Q: What does HSE give for the fluorine–calcium complex (F_O–Ca_La) in rhombohedral LAO (charge-state-specific ground-state geometry) (remark: rough, as the host's stress is far from linear; depends on the cell's size; not checked against measurements)?
A: The defect relaxation volume for q = 0 is -1.5 Å3, the biaxial strain coefficient of the formation energy, (001) plane, tensile strain positive, charge state q = 0 is 225 meV/%, the dE_f/dε for uniaxial stress ∥ [100] (ε > 0 in tension, q = 0, min. over orientations) is 47 meV/% and the highest slope of formation energy vs. tensile strain among defect orientations, uniaxial stress along [100], charge 0 is 54 meV/%.

Task: estimate the DFT-LDA result for ZrO₂:Ba,W (3.12 and 3.12 cat%, respectively) in the monoclinic P21/c phase (relaxed lattice parameters and positions (zero stress), one Zr₃₀BaWO₆₄ SQS, no configurational averaging) (remark: not checked against measurements).
Answer: orientationally averaged ε∞ 5.42

Q: What does rev-vdW-DF2 on r²SCAN+rVV10 geometries give for the reaction Ga-O + NH3 → Ga-NH2 + H-O of one molecule with one Ga-O bond in InGaZnO₄ with an amorphous structure (at one 1.91 Å bond chosen for a low-energy saddle point, where the Ga under attack has 5 O neighbours and the leaving O has 2 Ga and 1 In, its other bonds lying at 104° and 105° to this one) (remark: the same calculation in r2SCAN+rVV10 missed its lab check on reaction energies; a learned potential made the glass; other bonds change too; the search is unsure in glasses with a metal)?
A: The reaction energy ΔE referenced to the isolated molecule and the bare glass, negative if favorable is 0.34 eV.

Task: estimate the r²SCAN result for C on Al's site next to Cl on O's site in alpha-Al2O3 (space group R-3c) (in its lowest form at each charge) (remark: not checked against measurements).
Answer: (+/0) charge transition level above the VBM 3.84 eV, pressure coefficient of the (+1/0) transition level relative to the valence band maximum 8 meV/GPa and pressure derivative of the (+1/0) level depth below the conduction-band minimum 42 meV/GPa

Task: estimate the r²SCAN + transition-state theory result for interstitial H in amorphous In-Zn oxide (In:Zn = 5:1) (174-atom sample no. 5) (remark: a learned potential made the glass; not checked against measurements).
Answer: proton/deuteron diffusivity ratio (200 °C) 2.0

Task: estimate the r²SCAN+rVV10//rev-vdW-DF2 result for the reaction Ir(CH2CHCH2)3* + O* → Ir(CH2CHCH2)2(CH2CCH2)* + OH* on Ir(111) precovered with 7.4 O per nm² (1.61 nm² cell) (remark: the same calculation in rev-vdW-DF2 missed its lab check on clean surfaces' barriers; the barrier may be too low, as DFT didn't follow the whole path).
Answer: barrier height from the separately adsorbed reactants 0.45 eV

Task: estimate the rev-vdW-DF2 result for a single tin solute atom on a substitutional site 0.3 Å below the (10-11) surface of ruthenium (remark: this method missed its lab check on pure metals).
Answer: formation energy of substitutional Sn on the Ru site (relative to bulk solid α-Sn and Ru) -1.53 eV and ΔE_seg (this site minus the equivalent site at 4.4 Å depth) -2.31 eV

Q: What does PBE0-D3(BJ)//ωB97X-D3(BJ) give for the gas-phase protolysis Pt(CH3)2CpI + HI → Pt(CH3)CpI2 + CH4 (remark: the same calculation in ωB97M-V missed its lab check on activation energies)?
A: The singlet TS enthalpy at 298 K with respect to the isolated reactants (step 1 of 2) is 91.3 kJ mol⁻¹.

Q: What does r²SCAN give for Ru at the coincidence boundary between W (001) and TiN (001) (Γ = 1/0.80 atoms/nm², 8:9 interface supercell, twisted by 45°, TiN lattice strained -0.2% and -0.2%) (remark: this method missed its lab check; an idealized interface, with no sites tried inside the TiN)?
A: The Δ(2γ_int) per solute atom in the Rice-Wang model, solute on the W fracture surface (negative = embrittling) is -0.12 eV and the change in work of separation per unit area (solute on the W fracture surface) is -0.02 J/m2.

Q: What does binary-encounter-Bethe (BEB) theory on Hartree-Fock orbitals with an ωB97M-V threshold give for gaseous CdF2 (name: cadmium difluoride) (remark: not checked against measurements)?
A: The Maxwell-averaged electron ionisation rate coefficient ⟨σv⟩ at Te = 2 eV is 2.6e-17 m³/s, the Maxwell-averaged electron ionisation rate coefficient ⟨σv⟩ at Te = 3 eV is 3.6e-16 m³/s and the Maxwell-averaged electron ionisation rate coefficient ⟨σv⟩ at Te = 5 eV is 3.6e-15 m³/s.

Task: estimate the optB88-vdW//rev-vdW-DF2 result for Rh(CH2CHCH2)(CO)2 adsorbed on Al/Rh-terminated RhAl(110) precovered with 4.0 C2H5 per nm² (1.01 nm² cell) (remark: the same calculation in rev-vdW-DF2 missed its lab check on clean surfaces; the layer rearranges into a higher form than its reference, and a lower one may exist).
Answer: ΔE_ads (negative for stable adsorption) -2.27 eV and adsorption energy penalty vs. the clean surface (positive = weaker binding) 0.62 eV

Task: estimate the r²SCAN ΔSCF on HSE06 geometries result for a Hf atom (bonded to 4 O at 1.92 to 2.27 Å and 1 Si at 2.81 Å; 2.0 Å from the defect's centre; 1.6 Å into the amorphous HfSiO4 from the interface) at an O vacancy (charge 0; 2.8 Å into the amorphous HfSiO4 from the interface) in a stack of HfSiO₄ layer on the (001) surface of silicon (remark: atoms' shifts narrowly missed their lab check; one small model of the interface; includes a wider rearrangement of the stack; atoms move off their sites; the frozen core made Hf's shifts 21% too large in test molecules).
Answer: core-level shift (CLS) of Hf 4f from its mean binding energy inside the pristine (defect-free) amorphous HfSiO₄ -1.03 eV

Q: What does G0W0@ωB97X-D3(BJ)//ωB97X-D3(BJ) give for gaseous SiF(NCO) (name: fluoro(isocyanato)silicon)?
A: The BE of occupied level 7 (levels counted from the highest, degeneracies grouped) is 17.5 eV and the BE of occupied level 8 (levels counted from the highest, degeneracies grouped) is 18.1 eV.

Q: What does HSE06 on r²SCAN+rVV10 geometries give for Li-Hf co-doped wurtzite GaN with 4.17% Li and 8.33% Hf on the cation sites (stress-free, one Ga₄₂Hf₄Li₂N₄₈ SQS, most favourable unconstrained ferroelectric reversal path identified in a cell of 48 f.u.)?
A: The theoretical energy band gap (at the transition state) is 2.74 eV.

Q: What does ωB97M-V//ωB97X-D3(BJ) give for the gas-phase dissociative ionization e⁻ + CoCp(chd) → Co(chd)⁺ + Cp + 2 e⁻ (chd: 1,3-cyclohexadiene) (remark: not checked against measurements)?
A: The thermochemical threshold Eth(0 K) is 9.72 eV.

Task: estimate the TASK on r²SCAN+rVV10 geometries result for a polar Pca2_1 Hf₀.₅Zr₀.₅O₂(001) slab between the Ti faces of two TiN(111) electrodes shorted together (8 cation planes thick, ordered alloy, rock-salt TiN strained to fit the film, abrupt single-domain model, polarization counted from cubic fluorite, with 1/2 O added and 1/2 H added for each outermost cation at its top interface, at the bottom electrode) (remark: the same calculation in r2SCAN+rVV10 missed its lab check; includes any change in the interface's bonding).
Answer: electron barrier change ΔΦn upon polarization switching (away from the electrode minus toward it) 0.75 eV